compound	symmetry	system	functional	bond distance r_B–N (bond with the largest elongation, ε_tensile = 12.5%) [Å]	bond distance r_B–N (bond with the largest elongation, ε_tensile = 15%) [Å]	bond distance r_B–N (bond with the largest elongation, ε_tensile = 17.5%) [Å]	bond distance r_B–N (bond with the largest elongation, ε_tensile = 20%) [Å]
BN	P63/mmc, hexagonal	layered hexagonal structure, in tension along [0001], other stresses relaxed	r2SCAN+rVV10	1.443	1.443	1.443	1.443